Computed values

a mean-field microkinetic model on optB88-vdW//rev-vdW-DF2 (worse than guessing on published processes) gives Mo-on-Mo(321) thermal ALD with a Mo(C5H5)(allyl)(CO)2 dose ahead of each CH3OH dose (doses: 10 Pa for 2 s then 100 Pa for 10 s, with 5 s purges) (remark: this model missed its lab check; every site acts as a step edge in the model; the precursor already loosens a ligand as it lands; the model has no sink for the precursor's carbon, so any that stays limits growth; saturation is unsure, as dense layers rebuild the surface; no growth of Mo, with solid C favoured; that may be false, as this functional puts deposition too far uphill) a net Mo GPC at 100 °C of 0.00 atoms/nm², a net Mo GPC at 200 °C of 0.00 atoms/nm², a net Mo GPC at 300 °C of 0.00 atoms/nm² and a net Mo GPC at 400 °C of 0.00 atoms/nm².